Computed values

According to rev-vdW-DF2//r²SCAN+rVV10, the etch step *TaBr3 + *Br → TaBr4(g) (the Ta is an adatom, and takes Br from the terrace) on Ta(110) with 3.3 Br per nm² on its terrace (1.23 nm² cell) (remark: not checked against measurements) has a reaction energy to the adsorbed product in its most stable configuration found of 0.24 eV.

According to a mean-field microkinetic model on RPBE//rev-vdW-DF2 (worse than guessing on published processes), thermal (plasma-free) ALD of Mo on Mo(110), MoF5 + (CH3)3CNH2 chemistry (doses: 10 Pa for 2 s then 100 Pa for 10 s, with 5 s purges) (remark: this model missed its lab check; etching; that may be false, as this functional puts deposition too far uphill; etching may be this functional's error) has a net growth per cycle (GPC) of Mo at 400 °C of -0.51 atoms/nm².

At the r²SCAN on r²SCAN+rVV10 geometries level, a C atom (in C6H19N2Si, which has no bond to the surface; bonded to 3 H and Si; C-Si 1.84 Å) of reacted SiMe2(NMe2)2 (turned into C6H19N2Si (with H from the slab, with no bond to the surface)) on TiN(111), with a full layer of O in the places of the next N, and H on one O in three (coverage 1.08 per nm²) (remark: an idealized termination; other products may be lower; the hole is probably overscreened in this small cell; a charge-transfer final state, so the main line may lie higher) shows a final-state Bader charge of C, including the core-hole charge of -1.51 e and an increase in the adsorbate's Bader electron population with the core hole (an overestimate of the charge transfer) of 0.65.

According to HISS, oxygen vacancy near the a-Al2O3/a-In3GaZn2O8 interface (at a depth of 5.2 Å in amorphous Al2O3 from interface 1, 4-fold coordinated by Al) (remark: one site in one model; one charge is only metastable; the same calculation in HSE06 missed its lab check) has a thermodynamic charge-state transition energy (+1/0) measured from the valence band top of amorphous In3GaZn2O8 of 3.82 eV.

At the ωB97M-V/C-PCM//B3LYP-D4 level, the aqueous cleavage of the Si-O bond of Si(CH3)3-OSi(OH)3 (a cluster model of a silylated oxide or low-k film) by water (helped by NH3) (3 added explicit waters, c(etchant) = 1 mol/L, associative path instead of the lowest path located) (remark: this method missed its lab check) shows a Gibbs energy of activation at 25 °C taken as the largest increase from the reactants or any preceding minimum of 106.4 kJ mol⁻¹.

According to transition-state theory on ωB97M-V//r²SCAN+rVV10, the reaction [CH3O3S]* + HfCp(NMe2)3 → NMe2* + [CH3O3S]Hf(C5H5)(NMe2)2* (HfCp(NMe2)3 = (cyclopentadienyl)tris(dimethylamido)hafnium) at a full inhibitor layer of methanesulfonic acid (bound by MeSO3H + OH* → CH3SO3* + H2O; 4.2 per nm²) on amorphous HfO2 surface bearing 6.7 OH groups per nm² (at a gas pressure of 10 Pa, in a 1.19 nm² simulation cell) (remark: not checked against measurements; from a constrained structure, not a true saddle; one patch of a glass that a learned potential made; with estimated vibrations) has an activation energy of the reaction from the adsorbed state, from the local Arrhenius slope at 250 °C of 1.97 eV, a log k (base 10, k in s⁻¹) for the surface reaction from the adsorbed state at 250 °C of -10.9 and a log10(r_fwd / s⁻¹) per site at 250 °C, reverse reaction neglected of -18.4.

According to r²SCAN+rVV10, tetragonal (P42/nmc) ZrO2 with Al on 6.25% of the cation sites and compensating vacancies on 1.56% of the O sites (clamped to the polar phase's (001) plane at -1% biaxial strain, in its own lowest orientation, one quasi-random Zr30Al2O63 cell) has a mean Born charge of aluminum of 3.26 e, a mean Born charge of zirconium of 5.36 e and a mean Born charge of oxygen of -2.66 e.

At the HSE06 (relaxed in HSE06) level, one H atom captured in an O vacancy in a-InGaZnO_x (In:Ga:Zn = 1:3:2) (remark: a learned potential made the glass; not checked against measurements; leaves out levels buried in the valence band; some of its traps are shallow in r2SCAN, and may ionise in a larger cell) shows a site-to-site standard deviation of the filled Kohn-Sham defect level, q = -1 of 0.42 eV.

At the PBEsol + Boltzmann transport with a constant relaxation time level, P4Rh6Sc (space group P-6) (r2SCAN-relaxed structure) (remark: the same calculation in r2SCAN missed its lab check on Hall coefficients for a constant mean free path; so anisotropic that a polycrystal's value can lie far from the mean) shows an ordinary RH (B ∥ a, B → 0, 295 K) of -9.00 ×10⁻¹⁰ m³/C, an ordinary weak-field Hall coefficient at 295 K with the field along the c axis (negative for electron-like carriers) of -5.38 ×10⁻¹⁰ m³/C and an ordinary ⟨RH⟩ (295 K, B → 0, orientation average) of -7.79 ×10⁻¹⁰ m³/C.

According to ωB97M-V//ωB97X-D3(BJ), gaseous InF2(NCMe) (name: (acetonitrile)difluoroindium) (remark: not checked against measurements) has an adiabatic electron affinity for forming the anion as weakly bound fragments of 3.16 eV.

According to RPBE//r²SCAN+rVV10, the reaction Al* + 3 F* + C2H6(g) → Al vacancy + AlF2(C2H5)(g) + HF(g) at a top Al atom (originally bonded to 5 F) on fivefold-coordinated site on the α-AlF3 (01-12) surface (1.92 nm² supercell) (remark: r2SCAN+rVV10 missed its lab check on which materials etch) has an overall ΔE per removed atom of 4.98 eV.

At the DFT (LDA) level, wurtzite GaN doped with 16.7% Y on the cation sites ((0001) epitaxial film, -3% biaxial strain, alloy modeled by one Ga40Y8N48 SQS) (remark: the same calculation in r2SCAN+rVV10 missed its lab check) shows a high-frequency dielectric constant perpendicular to the c axis of 6.00 and an extraordinary component of the high-frequency dielectric tensor, E ∥ c of 6.28.

According to hybrid DFT (HSE06), a Ga interstitial defect in C (space group Fd-3m) (at the global minimum of its migration energy profile) (remark: a rival form or path lies close; the same calculation in r2SCAN missed its lab check) has a relaxation volume ΔV_rel of the +1 charge state, Fermi energy at the valence band edge of 19.9 Å³ and a relaxation volume in charge state +1 with the Fermi level at the conduction band minimum of 20.8 Å³.

At the hybrid DFT (HSE06) level, an Ag atom occupying a Ga lattice site in GaInO4Zn (space group P2/m) (Ga and Zn ordered in rows, charge -1, spin 1/2, about Cs symmetry, nucleus: In with 6 O at 2.16 to 2.23 Å, 3.68 Å from the atom with the most spin) (remark: the isotropic part lacks core polarization) shows an indium-115 isotropic HFC constant of -14.1 MHz and a ¹¹⁵In anisotropic HF coupling A_aniso (A∥ = A_iso + 2A_aniso) of 0.69 MHz.

At the r²SCAN+rVV10 level, the reaction Si2H6(g) + H* → Si2H5* + H2(g) (exchange with a surface group; the molecule's Si atom gives one of its own H atoms to the leaving group, and takes the surface's) at a surface Si atom on Si(110) surface covered with adsorbed hydrogen (1.25 nm² supercell) shows a TS distance between the two Si atoms that become bonded of 3.85 Å, a R(Si-H) in the transition-state geometry, new bond of 3.05 Å, a TS distance between the two H atoms that become bonded of 1.07 Å, a length of the shortest of 3 scissile Si–H bonds in the TS geometry of 1.50 Å, a TS bond length r(Si–H), longest of 3 bonds broken in the reaction of 1.64 Å and a lower bound on the imaginary frequency of the transition state of 774 1/cm.

According to LAK on r²SCAN geometries, a Ga atom (bonded to 4 O at 1.81 to 1.95 Å) in Ga-Zn-O in the amorphous phase (Ga:Zn at. ratio 1:1) (quenched, defect-free, sample ID 2) (remark: such values missed their lab check; a learned potential made the glass; the sign means little, as η is near 1) has a ⁷¹Ga NMR quadrupolar coupling parameter C_Q of -16.3 MHz.